Calculated properties

Task: estimate the LAK result for FeNaO6Sn2 in #15 (+0.8% isotropic strain within the (001) plane) (remark: not the ground state).
Answer: magnetic moment per atom 0.50 μ_B/atom

Q: What does optB88-vdW give for W3MoN4 in Pmm2 (-0.8% biaxial strain in the (100) plane)?
A: The electronic density of states near the Fermi level (within about 0.2 eV) is 0.514 states/eV per atom.